First-principles data

gaseous VEt3(OH) (name: triethyl(hydroxo)vanadium) was studied in ωB97M-V//ωB97X-D3(BJ), where its V 3d character of the vertically ionized orbital equals 90 % and its r.m.s. radius of the orbital that loses an electron on vertical ionisation equals 1.1 angstrom.